Simulation summary

Task: estimate the the study of adsorption in the RPA (on RPBE's orbitals and structures) result for the (0001) surface of Ni7B3 (space group P63mc).
Answer: energy of CO on one atom less that at its best other site, in the RPA -0.03 eV

Q: What does the study of adsorption in the RPA (on RPBE's orbitals and structures) give for the (0001) facet of IrPt5 (space group P-3m1) (sites: 2)?
A: The energy of CO on one atom less that at its best other site, in the RPA is -0.04 eV.

Task: estimate the the study of adsorption in the RPA (on RPBE's orbitals and structures) result for the (11-21) facet of WRu5 (space group P-62m).
Answer: energy of CO on one atom less that at its best other site, in the RPA 0.24 eV

Task: estimate the the study of adsorption in the RPA (on RPBE's orbitals and structures) result for the (110) surface of TbPdGa2 (space group Cmcm).
Answer: energy of CO on one atom less that at its best other site, in the RPA 0.22 eV

Q: What does the study of adsorption in the RPA (on RPBE's orbitals and structures) give for the (11-22) facet of Zr2TiC3 (space group P-3m1)?
A: The energy of CO on one atom less that at its best other site, in the RPA is 0.11 eV.

Task: estimate the the study of adsorption in the RPA (on RPBE's orbitals and structures) result for the (010) facet of Mo3Rh4 (space group Cmcm) (sites: 2).
Answer: energy of CO on one atom less that at its best other site, in the RPA 0.01 eV

Task: estimate the the study of adsorption in the RPA (on RPBE's orbitals and structures) result for the (0001) surface of Nb2AlB6 (space group P6/mmm).
Answer: energy of CO on one atom less that at its best other site, in the RPA 0.56 eV

Task: estimate the the study of adsorption in the RPA (on RPBE's orbitals and structures) result for the (10-1) facet of PdAl3 (space group P2_1/m).
Answer: energy of CO on one atom less that at its best other site, in the RPA -0.21 eV and energy of H on one atom less that at its best other site, in the RPA -0.05 eV

Task: estimate the the study of adsorption in the RPA (on RPBE's orbitals and structures) result for the (10-10) facet of BaRh6B4 (space group P6/mmm).
Answer: energy of CO on one atom less that at its best other site, in the RPA 0.10 eV

Task: estimate the the study of adsorption in the RPA (on RPBE's orbitals and structures) result for the (100) surface of B19 MoRh (space group Pmma) (sites: 2).
Answer: energy of CO on one atom less that at its best other site, in the RPA 0.02 eV

Task: estimate the the study of adsorption in the RPA (on RPBE's orbitals and structures) result for the (100) facet of La3Mg3Ru2 (space group C2/m).
Answer: energy of CO on one atom less that at its best other site, in the RPA 0.00 eV

Q: What does the study of adsorption in the RPA (on RPBE's orbitals and structures) give for the (100) facet of δ-hafnium nitride?
A: The energy of CO on one atom less that at its best other site, in the RPA is 0.03 eV.

Task: estimate the the study of adsorption in the RPA (on RPBE's orbitals and structures) result for the (001) facet of PrRh2Pb (space group Pmma).
Answer: energy of CO on one atom less that at its best other site, in the RPA -0.07 eV